Compound; Space group; Theory; Electric field gradient (EFG) V_zz at hafnium nuclei [×10²¹ V/m²]; η_Q(Hf); Magnitude of the Hf quadrupole coupling constant [MHz]; Highest NQR transition frequency for Hf [MHz]; Electric field gradient (EFG) V_zz at zirconium nuclei [×10²¹ V/m²]; η_Q(Zr)
HfZrNi₄Ga₂; P6̄m2; DFT (r2SCAN); -14.5; 0.00; 1178; 252; -5.55; 0.00